Computed values

Task: estimate the r2SCAN+rVV10 result for the band of the bend of OH bonded to Si (mixed with the Si-O stretch of OH bonded to Si; the higher in wavenumber of 2 such; one mode per cell) at the reacting site before the step O-HfCl3* + NH3 → O-HfCl2(NH2)* + HCl (earlier: HfCl4 binds at O-H and loses Cl as HCl) on alpha-cristobalite SiO₂ (101) surface carrying 4.9 × 10¹⁴ single silanols/cm² (1.6 nm² cell) (remark: such values missed their lab check in r2SCAN+rVV10).
Answer: harmonic vibrational frequency 911 cm^-1